formula  space group  system  functional  remark  substitution energy [eV]
monoclinic CuSn2GaO4  C2/m, No. 12  N at the O position (N_O) (next to 1 Ga and 3 Sn), sublattice concentration 1/16  PBEsol  -  3.30
rhombohedral Sc4Au3Sn  R-3m, No. 166  Ge at the Sn position (Ge_Sn), sublattice concentration 1/4  r2SCAN  -  -0.41
orthorhombic HfZr2PtAu2Al3  Amm2, No. 38  In at the Au position (In_Au), sublattice concentration 1/8  HSE06  -  1.15
V2MoAu  P4/mmm  Hg substituting for Au, 1 in 8  r2SCAN  -  0.66
orthorhombic SrSi6  Cmcm, No. 63  Ni at the Si position (Ni_Si) (site 2 of 3), sublattice concentration 1/36  HSE06  doubtful: it includes the strain energy of another functional's geometry  -1.50
1T-palladium ditelluride  -  Se at the Te position (Se_Te), sublattice concentration 1/36  LDA  doubtful: it includes the strain energy of another functional's geometry  0.13
Pt3B  P6322  O substituting for B, 1 in 6  PBEsol  doubtful  2.50
monoclinic Hf3PtS8  C2/m, No. 12  As at the S position (As_S) (site 3 of 4), sublattice concentration 1/24  PET-OMat-S (machine-learned potential)  doubtful: it includes the strain energy of another functional's geometry  2.10